DFT results

La3SiN4F (Pnma), holes by HSE06 + spin-orbit coupling -> Seebeck coefficient at 300 K and a carrier concentration of 1e+18 cm⁻³ 640 uV/K, Seebeck coefficient at 300 K and a carrier concentration of 1e+19 cm⁻³ 442 uV/K, Seebeck coefficient at 300 K and a carrier concentration of 1e+20 cm⁻³ 244 uV/K, Seebeck coefficient at 300 K and a carrier concentration of 1e+21 cm⁻³ 67 uV/K